Zr4NS (space group I41md) by DFT-HSE06 → electronic density of states near the Fermi level (within about 0.4 eV) 0.416 states/eV per atom
TiNi3Si8 (space group R-3m), Pd substituting for Ni (site 2 of 2), 1 in 12 by HISS → electronic density of states near the Fermi level (within about 0.4 eV) 0.261 states/eV per atom